DFT results

Sr2InTaO6 in C2/m; r²SCAN; main component V_zz of the EFG tensor at Sr -4.38 ×10²¹ V/m²; η_Q(Sr) 0.50; magnitude of the Sr quadrupole coupling constant 32.3 MHz; maximum strontium nuclear quadrupole resonance (NQR) frequency 5.28 MHz; main component V_zz of the EFG tensor at In -1.27 ×10²¹ V/m²; η_Q(In) 0.49
AlZnMg in Pnma; r²SCAN; formation energy per atom -0.1 eV atom⁻¹